First-principles data

formula  case  method  remark  IAO partial charge on Si in the ground state [e]
structural model 3 of SiO2 on (001)-oriented Si  Si atom (bonded to 1 O at 1.66 Å and 3 Si at 2.29 to 2.61 Å; 1.4 Å from the defect's centre; 0.9 Å into the Si from the interface) at an O vacancy (charge 0; 0.4 Å into the Si from the interface) in a stack  HSE06  one small model of the interface  0.56